First-principles data

formula & theory & remark & activation energy for migration of the Ga–vacancy pair on Ru sites [eV] \\
\hline
gallium diffusion in the Ru lattice & RPBE & the same calculation in r2SCAN missed its lab check & 2.02 \\